c-BN(110), 6.4-Å-thick slab
functional: PBE
ionisation energy: 6.52 eV

In2SiS(11-20) [R3m, rhombohedral], 6.4-Å-thick slab
functional: r2SCAN+rVV10
ionisation energy: 5.09 eV